DFT results

We ran ωB97M-V//r2SCAN+rVV10 on CF4 adsorbed on α-cristobalite SiO2(101) with 4.9 Si-CH3 per nm² (coverage 0.61 per nm², intact) (remark: not checked against measurements) and found that its electronic adsorption energy ΔE_ads, exothermic negative is -0.19 eV.
When thiophene adsorbed on amorphous HfO2 with 6.7 OH per nm² (undissociated, 0.84 molecules/nm²) is calculated with r2SCAN+rVV10 (remark: not checked against measurements; one small patch, and a learned potential made the glass), the electronic adsorption energy ΔE_ads, exothermic negative is -0.78 eV.
We ran ωB97M-V//r2SCAN+rVV10 on B2H6 on amorphous Al2O3 with fluorine at 7.2 per nm² (undissociated, 0.90 molecules/nm²) (remark: not checked against measurements; one small patch, and a learned potential made the glass; the surface is metastable, as it has a lower form) and found that its electronic adsorption energy ΔE_ads, exothermic negative is -0.56 eV.
When MeSH adsorbed on Ru(0001), with a quarter layer of O in hcp hollows (2×2) (undissociated, 0.99 molecules/nm²) is calculated with r2SCAN+rVV10 (remark: not checked against measurements), the electronic adsorption energy ΔE_ads, exothermic negative is -1.65 eV.
We ran RPA+rSE@PBEsol//r2SCAN+rVV10 on H2S on Si(111) whose top Si atoms each carry one CH3 (undissociated, 0.87 molecules/nm²) (remark: not checked against measurements) and found that its electronic adsorption energy ΔE_ads, exothermic negative is -0.12 eV.
When CO/Ge(100)-(2×1)-Cl (one Cl bonded to each dimer atom) (undissociated, 0.78 molecules/nm²) is calculated with ωB97M-V//r2SCAN+rVV10 (remark: not checked against measurements), the electronic adsorption energy ΔE_ads, exothermic negative is -0.10 eV.
We ran RPBE//rev-vdW-DF2 on atomic F on O-precovered Mo(110) (10.7 O/nm²) (simulation cell of 1.12 nm² in the surface plane) (remark: the same calculation in rev-vdW-DF2 missed its lab check on clean surfaces; the layer has a lower arrangement that the search missed) and found that its adsorbate binding energy (negative = attractive) is -4.40 eV and its change in adsorbate binding energy from the clean surface (positive = weakened, negative = strengthened) is 0.21 eV.